First-principles data

At the r²SCAN+rVV10 level, CuVCl3 in P-6c2 shows a magnetic moment of 0.00 μB/atom.
According to PBE, TiIrBe2 in Fm-3m has a magnetic moment of 0.00 μB/atom.
According to r²SCAN, SrThAs2 in I4_1/amd has a magnetic moment of 0.00 μB/atom.
According to r²SCAN, AuGaCl4 in P-42c has a magnetic moment of 0.00 μB/atom.
At the r²SCAN level, LiYTe2 in I41/amd shows a magnetic moment of 0.00 μB/atom.
According to r²SCAN, ZnSi2P2 in I4_1/amd has a magnetic moment of 0.00 μB/atom.
At the r²SCAN+rVV10 level, AgCrP2Se6 in P-31c (remark: the magnetic order is undecided) shows a magnetic moment of 0.30 μB/atom.
At the r²SCAN+rVV10 level, RbLiCrO4 in P6_3 shows a magnetic moment of 0.00 μB/atom.
At the r²SCAN+rVV10 level, Li2EuPb in Fm-3m (remark: the magnetic order is undecided) shows a magnetic moment of 0.00 μB/atom.
At the PBE level, VF2 in Pa-3 shows a magnetic moment of 0.00 μB/atom.
At the HSEsol level, BaCu2TiSe4 in Pbcm shows a magnetic moment of 0.00 μB/atom.
According to r²SCAN, La3BiO6 in P3m1 has a magnetic moment of 0.00 μB/atom.